Simulation summary

According to GGA-PBE, VTa (Cmmm) has an enthalpy of formation of 0.1 eV atom⁻¹.

At the WC level, TiW (Cmmm) (-3% biaxial strain in the (001) plane, other dimensions held) shows a calculated energy gap of 0.0 eV.

At the PET-OMAD-S (machine-learned potential) level, tetragonal CsO2 (No. 139) (-2.4% isotropic strain within the (001) plane) shows a strain energy per atom of 5.132 meV per atom and a mean in-plane stress σ∥ (positive = tensile) of -1.684 GPa.

According to PET-OMat-S (machine-learned potential), Ba2STe (R-3m) has a cell volume per atom of 39 Å3/atom.